Computed values

thermal ALD of HfN on Hf/N-terminated HfN(100) from HfF4, then (CH3)3CNH2, doses: 10 Pa for 2 s then 100 Pa for 10 s, with 5 s purges
functional: a mean-field microkinetic model on RPBE//rev-vdW-DF2 (worse than guessing on published processes)
remark: this model missed its lab check; the model lacks some of a nitride's states, so a lack of growth may be false; no growth of HfN; that may be false, as this functional puts deposition too far uphill
net per-cycle Hf growth at 400 °C: 0.00 atoms/nm²
net per-cycle N growth at 400 °C: 0.00 atoms/nm²